Simulation summary

Na5Gd4Si4O16F (I-4); r2SCAN; highest mode slope 6.5 cm-1/GPa; highest mode Gruneisen parameter 0.74; least Gruneisen parameter of modes from 50 cm-1 -0.3; bulk modulus 111 GPa
tetragonal CuNaTe (P4/nmm); HSE06 + SOC; undoped carriers of each sign (900 K) 1.9e+15 per cm³
hexagonal beryllium sulphide (P6₃mc), temp. 600 K; r2SCAN; lattice thermal conductivity 45 W/(m K); isotopically pure lattice thermal conductivity 46 W/(m K); lattice thermal conductivity in 100 nm grains 26 W/(m K); lattice thermal diffusivity 17 mm²/s; isochoric heat capacity 2.63 MJ/(m³ K); heat capacity weighted anharmonic linewidth percent of frequency 0.91
orthorhombic AsLaS₃ (Pna2₁); r2SCAN; elastic constant (C11) 79.8 GPa; elastic constant (C12) 35.7 GPa; elastic constant (C13) 37.0 GPa; elastic constant (C22) 54.5 GPa; elastic constant (C23) 34.6 GPa; elastic constant (C33) 82.0 GPa